Calculated properties

[ωB97X-D3(BJ)] the gas-phase ligand exchange WBr5 + SiH(CH3)3 → WHBr4 + SiBr(CH3)3: new W–H bond length in the first product = 1.67 Å, Mayer bond order of the new W-H bond in the first product = 0.91, Hirshfeld partial charge on the W atom of the first product = 0.38 e, length of the new silicon–bromine bond in the second reaction product = 2.24 Å, Mayer bond order of the new Si-Br bond in the second product = 1.06, net charge on Si in the second product from Hirshfeld population analysis = 0.37 e